DFT results

reconstructed amorphous SiO2 with F, one impact of a neutral 25 eV Xe atom, perpendicular incidence, target point 0.1 Å from the highest Si, line 0.89 Å from F lying 0.8 Å above the top and 0.10 Å from Si lying 0.4 Å below the top, substrate at 0 K, depth zero at the host's highest atom and negative above it / r2SCAN molecular dynamics (remark: the total energy wasn't well conserved; one trajectory, not a mean; a learned potential made the glass) / ΔPE at 101.4 fs: 13.13 eV / ΔPE at 184 fs: 16.01 eV / ΔPE at 267.2 fs: 14.43 eV / ΔPE at 392.2 fs: 11.66 eV / ΔPE at 472.9 fs: 10.29 eV / ΔPE at 513.7 fs: 9.71 eV